formula & case & functional & remark & core-level C 1s binding energy (from the vacuum level of the adsorbate-free surface, calibrated to one measured line) [eV] \\
\hline
silanol-terminated SiO$_2$ (α-cristobalite, (101) face) with 4.9 single ≡Si–OH sites per nm² & C atom (in a molecule with no bond to the surface; bonded to 2 H and 2 C; one of 5 alike) of intact adsorbed (1,5-cyclooctadiene)(ethylcyclopentadienyl)iridium, adsorbed at a surface density of 0.61 × 10¹⁴ per cm² & PBEsol ΔSCF on r2SCAN+rVV10 geometries & its lab check passed, but had no case like this & 290.06 \\